DFT results

[WC] SnTiC2 (space group R-3m), at 3 GPa: calculated bandgap energy = 0.00 eV